{"compound": "In2GaAl2As5", "space_group": "C2", "system": "(100) surface, film thickness 4.6 Å", "method": "HSE06 hybrid DFT", "remark": "doubtful: so small a gap may close between the k-points", "calculated energy gap [eV]": 0.0}
{"compound": "Pd2CuIn", "space_group": "P3m1", "system": "(11-20) surface, film thickness 8.7 Å", "method": "HISS", "calculated energy gap [eV]": 0.0}
{"compound": "Hf3Cu4Si2", "space_group": "P-62m", "system": "(10-10) surface, 10.8 Å film", "method": "HSE06 hybrid DFT", "calculated energy gap [eV]": 0.0}
{"compound": "Hf3RhPd2Al3", "space_group": "P-62m", "system": "(10-10) surface, film thickness 18.6 Å", "method": "HSE06 hybrid DFT", "calculated energy gap [eV]": 0.0}
{"compound": "NiRu3Co4Si3Ge", "space_group": "Pm", "method": "HSE06 hybrid DFT", "calculated energy gap [eV]": 0.0}
{"compound": "FeF2 (iron difluoride)", "system": "(001) surface slab, roughly 10 angstroms thick", "method": "PBEsol+DMFT", "remark": "not the ground state", "calculated energy gap [eV]": 4.1}
{"compound": "Ta5Rh", "space_group": "P4/mmm", "method": "r2SCAN meta-GGA", "calculated energy gap [eV]": 0.0}
{"compound": "HfSiGe5C7", "space_group": "Cm", "method": "GFN1-xTB (tight binding)", "calculated energy gap [eV]": 2.0}